DFT results

r²SCAN+rVV10 predicts that KCrAs₂OSe₆ (C2) has a minimum arsenic–oxygen bond distance d_min of 1.81 Å, a minimum arsenic–selenium bond distance d_min of 2.29 Å, a minimum chromium–selenium bond distance d_min of 2.52 Å and a minimum potassium–selenium bond distance d_min of 3.40 Å.